Computed values

| Crystal | Case | Functional | Remark | Binding energy (positive if bound) relative to 2 separate atoms of interstitial H 5.0 Å into the amorphous SiO2, Fermi level at the VBM of amorphous InGaZnO4 [eV] | E_B (bound if positive) relative to 2 separate interstitial H atoms at 5.0 Å in a-SiO2, for E_F = E_CBM(a-InGaZnO4) [eV] |
|---|---|---|---|---|---|
| O vacancy plus 2 H near the a-SiO2/a-InGaZnO4 heterointerface, model 2 | d_int = 0.5 Å (in a-InGaZnO4, from interface #2) | r²SCAN | one site in one model; the defect moves or rebonds away from this site; a lower structure may be missing; the passivant doesn't stay bonded at the defect; a nearby site is lower; a lower state of another sort isn't counted; includes a wider rearrangement of the stack; an unsure charge correction; not checked against measurements | 0.42 | 0.42 |